V4BC2 (Cmcm, No. 63)
functional: DFT (r2SCAN)
calculated bandgap: 0.00 eV

C16H10CrO6S (P2_1/m, No. 11)
functional: hybrid DFT (HSE06)
calculated bandgap: 2.82 eV

RbTl4Br5 (Immm, No. 71)
functional: hybrid DFT (HSE06)
calculated bandgap: 3.16 eV

AlP3O9 (P-3c1)
functional: hybrid DFT (HSE06)
calculated bandgap: 7.76 eV

cubic Cs3Sb
functional: GW (G0W0 from r2SCAN)
calculated bandgap: 1.87 eV
experiment: band gap = 1.6 eV (DO3)

Y3BSe6 (Cmc2_1, No. 36)
functional: hybrid DFT (HSE06)
calculated bandgap: 2.36 eV

LaInS3 (Pnma)
functional: hybrid DFT (HSE06)
calculated bandgap: 1.79 eV

CsAmTe4 (P4/nbm, No. 125)
functional: hybrid DFT (HSE06)
calculated bandgap: 0.25 eV